With r2SCAN+rVV10, we obtain for hexagonal Ta2GaC(0001) deposited on trigonal Hf2N2S(0001) (remark: this method failed a lab check: work of separation) a work of separation of 3.28 J/m².

Calculations on Pm-3m ThTe(110) on Pnma K2SO4(001) with r2SCAN+rVV10 (remark: this method failed a lab check: work of separation) yield a work of separation of 0.559 J/m².

Calculations on the Os(0001)/ZrO2(111) (baddeleyite structure) interface with r2SCAN+rVV10 (remark: this method failed a lab check: a work of adhesion's change between two substrates) yield a work of separation of 1.57 J/m², a work of adhesion (at most twice the metal's surface energy) of 1.57 J/m² and a contact angle of 125 degrees.

With r2SCAN+rVV10, we obtain for Im-3m Li(110) on P63/mmc NiAs(10-10) a work of separation of 2.39 J/m², a shortest distance across of 2.44 Å and a contact potential of -1.89 eV.